First-principles data

Q: What does HSE06+D3(BJ) give for rhombohedral Ag$_{2}$RuBr$_{6}$ (R-3)?
A: The magnetization M is 0.2 μB per atom.

Q: What does HSE06 give for the (010) face of triclinic BaVSn$_{2}$F$_{8}$ (P-1) (thickness t = 16.5 Å)?
A: The magnetization M is 0.2 μB per atom.

Q: What does SOGGA give for monoclinic MnZnF$_{4}$ (P2$_{1}$/c) (remark: not the ground state)?
A: The magnetization M is 0.8 μB per atom.

Task: estimate the HSE06 result for a slab cut parallel to the (001) plane of HfVO$_{4}$ (approximately 10 Å in thickness, {110}-oriented in the parent tetragonal frame, selenium in place of the outermost oxygen) (remark: doubtful: the k-mesh, or the interpolation on it, may be too coarse).
Answer: magnetization M 0.2 μB per atom

Q: What does SOGGA give for rhombohedral PuB$_{2}$C (R-3m)?
A: The magnetization M is 1.1 μB per atom.

Q: What does TM give for trigonal Cu$_{9}$CoSb$_{2}$ (P-3m1)?
A: The magnetization M is 0.1 μB per atom.

Q: What does r2SCAN give for Mn2FeNi2 (C2/m) (remark: doubtful: the cells may be in different spin or electronic states, so their differences needn't come from the stated change)?
A: The magnetization M is 1.7 μB per atom.

Q: What does optPBE-vdW give for monoclinic FePt$_{2}$Ni$_{6}$ (C2/m)?
A: The magnetization M is 0.8 μB per atom.

Q: What does r2SCAN give for orthorhombic Yb$_{2}$CoNi$_{3}$Si$_{4}$ (C222) (remark: 4f moments left out)?
A: The magnetization M is 0.1 μB per atom.

Q: What does HSE12s give for orthorhombic LaCoRhPt$_{3}$ (Imma) (remark: not the ground state)?
A: The magnetization M is 0.5 μB per atom.

Q: What does TASK give for orthorhombic Fe$_{2}$NiB (Pnma)?
A: The magnetization M is 1.3 μB per atom.

Q: What does r2SCAN give for FeCo2Pd3 (Cm)?
A: The magnetization M is 1.3 μB per atom.

Q: What does LDA give for the (110) face of cubic IrCoGe$_{2}$ (Fm-3m) (thickness t = 8.5 Å)?
A: The magnetization M is 0.0 μB per atom.

Q: What does HSE06 give for a slab cut parallel to the (10-10) plane of Ti$_{6}$NiAs$_{2}$ (ca. 12 Å thick, in the ordered crystal's own setting)?
A: The magnetization M is 0.3 μB per atom.

Q: What does r2SCAN+rVV10 give for the (110) surface of Cr4Rh4Ni5 (I4/m) (13.0 Å film)?
A: The magnetization M is 0.9 μB per atom.

Task: estimate the optPBE-vdW result for orthorhombic NbCo$_{5}$PtAl (Amm2).
Answer: magnetization M 0.5 μB per atom

Task: estimate the PBEsol result for the (001) face of NaCl-type dysprosium monoselenide (thickness t = 11.5 Å).
Answer: magnetization M 2.2 μB per atom

Q: What does r2SCAN give for the (110) face of B1 neptunium monotelluride (thickness t = 10.8 Å)?
A: The magnetization M is 2.3 μB per atom.

Task: estimate the HSE06 result for the (111) face of cubic Mn$_{3}$Ir (Pm-3m) (thickness t = 6.2 Å) (remark: doubtful: the run may have ended in a false, metastable or unconverged electronic or spin state).
Answer: magnetization M 1.9 μB per atom

Task: estimate the HISS result for a slab cut parallel to the (110) plane of LaPt (roughly 13 Å in thickness, outermost La sites occupied by Gd).
Answer: magnetization M 1.2 μB per atom

Q: What does r2SCAN give for a slab cut parallel to the (110) plane of Cs$_{2}$NaTiBr$_{6}$ (~8 Å thick)?
A: The magnetization M is 0.1 μB per atom.

Task: estimate the HSE06 result for the (110) surface of wolframite-type FeMoO4 (P2/c) (10.7 Å film) (remark: doubtful: the run may have ended in a false, metastable or unconverged electronic or spin state).
Answer: magnetization M 0.6 μB per atom

Q: What does HSE06 give for tetragonal HoRh$_{2}$B$_{2}$C (I4/mmm) (remark: not the ground state)?
A: The magnetization M is 0.7 μB per atom.

Task: estimate the LDA result for rhombohedral MnPt$_{2}$Sn$_{4}$ (R-3m).
Answer: magnetization M 0.5 μB per atom